DFT results

When the reaction Ta(NtBu)(NMe2)3 → C10H26N4Ta* + H* (by C-H scission; Ta(NtBu)(NMe2)3 = (tert-butylimido)tris(dimethylamido)tantalum) at a full inhibitor layer of butanethiol (bound by BuSH → C4H9S* + ½ H2; 5.7 per nm²), less one molecule per cell, on clean Ru(0001) (slab cell with a surface area of 1.57 nm²) is calculated with r²SCAN+rVV10 (remark: an unconfirmed saddle), the qB(reacting Ru, TS) from Bader charge analysis is 0.08 e, the qB(reacting C, TS) from Bader charge analysis is -0.16 e and the qB(reacting H, TS) from Bader charge analysis is -0.07 e.